Crystal	Method	Relaxation volume per defect pair [Å3]
Hg displaced from its lattice site in InP at −2.5% strain	PBEsol	-15.0